[DFT (r2SCAN)] Ta8Rh (#139): states at the Fermi level = 0.81 per eV per atom
[DFT (r2SCAN)] Y2HfCo9 (R-3m): plasma frequency = 3.07 eV, rms Fermi velocity = 2.10 ×10⁵ m/s, resistivity times mean free path = 14.8 ×10⁻¹⁶ Ω m², lowest plasma frequency = 2.72 eV, highest plasma frequency = 3.67 eV, resistivity times mean free path along best axis = 12.4 ×10⁻¹⁶ Ω m²